Simulation summary

Crystal	Symmetry	Functional	Result	measured
Ca2SnN2	Cmce	DFT (r2SCAN)	bulk modulus B 79 GPa	-
SrMnRuO5	C2	DFT (r2SCAN)	volume per atom 12.8 Å³/atom	-
Nb$_4$TiTe$_2$S$_6$	P-1, #2	DFT (r2SCAN)	shear modulus μ 52 GPa; modulus of elasticity in tension 128 GPa	-
YNdCa$_2$Li$_2$F$_{12}$(0001) slab	P3, #143	DFT (r2SCAN)	surface energy γ 0.92 J/m^2	-
BaSrIn2Se5	Cmcm, #63	DFT (r2SCAN)	crystal density 4.75 g/cm3; decomposition energy (negative if stable) 126 meV per atom; E$_{coh}$ 3.75 eV atom⁻¹	-
Ga$_2$InHf	I4/mmm, #139	DFT (r2SCAN)	crystal density 9.59 g/cm3; decomposition energy (negative if stable) 169 meV per atom; E$_{coh}$ 3.82 eV atom⁻¹; density of states at the Fermi level 0.31 per eV per atom	-
Sn$_2$LiK$_4$N$_3$	P2$_1$, #4	DFT (r2SCAN)	E$_{form}$ -0.25 eV atom⁻¹	-
In$_2$O	P-3m1, #164	DFT (r2SCAN)	crystal density 6.61 g/cm3; decomposition energy (negative if stable) 285 meV per atom; E$_{coh}$ 3.29 eV atom⁻¹; density of states at the Fermi level 0.20 per eV per atom	In2O (phase not stated): density = 6.99 g/cm³
InTe$_2$	P2$_1$/c, #14	r2SCAN+rVV10	net magnetization 0.00 Bohr magnetons per atom	-
Ti$_3$GaN$_4$	R-3m, #166	DFT (r2SCAN)	volume per atom 9.5 Å³/atom	-
ZnNiP$_2$	P-3m1, #164	DFT (r2SCAN)	shear modulus μ 39.5 GPa; modulus of elasticity in tension 107 GPa	-
Zn$_8$Se$_7$S	P-42m, #111	hybrid DFT (HSE06)	calculated band gap 2.42 eV	-
PtNi$_2$ScLa$_2$C$_4$	P2$_1$/c, #14	DFT (r2SCAN)	net magnetization 0.00 Bohr magnetons per atom	-
Pb4OS3	Pm-3m	r2SCAN+rVV10	crystal density 8.01 g/cm3; decomposition energy (negative if stable) 204 meV per atom; E$_{coh}$ 3.68 eV atom⁻¹; density of states at the Fermi level 0.05 per eV per atom	-
Ir$_2$CaO$_5$	P4$_2$/mnm, #136	PET-OMat, harmonic, on a structure that the potential relaxed and DFT didn't	lowest Γ-point optical phonon frequency from a machine-learned potential (negative if imaginary) 62 cm^-1; ω$_{max}$(Γ) (MLIP, no LO-TO splitting) 687 cm^-1; phonon ω$_{min}$ over cell-doubling q (ML potential, < 0 if imaginary) 35 cm^-1; wavenumber of the largest imaginary mode from a machine-learned force field (written as negative, 0 if absent) 0 cm^-1; MLIP maximum phonon frequency 687 cm^-1; ⟨ω$_{ph}$⟩ (ML potential) 362 cm^-1	-
MnCs$_2$Br$_4$	P4$_2$/nnm, #134	DFT (r2SCAN)	crystal density 3.76 g/cm3; E$_{coh}$ 3.10 eV atom⁻¹	MnCs2Br4 (orthorhombic, Pnma): density = 3.92 g/cm³ (X-ray density)
Ag$_2$Ca$_2$SiO$_5$	P2$_1$/m, #11	DFT (r2SCAN)	crystal density 3.99 g/cm3; decomposition energy (negative if stable) 143 meV per atom; E$_{coh}$ 5.11 eV atom⁻¹	-
PdTiO4	P2/c	r2SCANh	calculated band gap 1.56 eV	-
MnGeO$_4$	I4$_1$md, #109	hybrid DFT (HSE06)	calculated min. direct gap 2.86 eV; calculated band gap with SOC 2.51 eV; crystal density 5.76 g/cm3; decomposition energy (negative if stable) 4 meV per atom	-
SnFe$_3$Si	Cm, #8	DFT (r2SCAN)	crystal density 6.48 g/cm3; decomposition energy (negative if stable) 43 meV per atom; E$_{coh}$ 4.52 eV atom⁻¹; density of states at the Fermi level 0.39 per eV per atom	-
K13Cu15Te14	P3	optB86b-vdW	volume per atom 28.3 Å³/atom	-
NbRbCs$_2$Se$_4$	Pnma, #62	HSEsol	net magnetization 0.00 Bohr magnetons per atom	-
delafossite AgAlO2	R-3m	AFQMC on cohesion (against r2SCAN)	ΔE$_{coh}$ (AFQMC − DFT) -0.05 eV atom⁻¹	-
Y4As2Se3	Cc	r2SCAN+rVV10	crystal density 5.10 g/cm3; decomposition energy (negative if stable) 31 meV per atom; E$_{coh}$ 5.51 eV atom⁻¹	-